Calculated properties

## C9H5N (P-1), at 3 GPa
HSE06+D3(BJ) results
remark: doubtful: the cell isn't fully relaxed
calculated band gap: 3.80 eV

## CdSnO3 (R32)
PBEsol+D3(BJ) results
calculated band gap: 0.27 eV
expt.: CdSnO3 (perovskite): band gap 3.0 eV